DFT results

We ran GGA-PBEsol on Rh2ZrMg (Fm-3m, no. 225) and found that its bulk modulus B is 166 GPa. When Ga3Co4Ge (Im-3m, no. 229) is calculated with r²SCAN, the bulk modulus B is 187 GPa. We ran r²SCAN on Ti3HfN4 (P63/mmc, no. 194) and found that its bulk modulus B is 286 GPa. When RhTlTe2 (R-3m, no. 166) is calculated with r2SCAN+rVV10, the bulk modulus B is 51 GPa.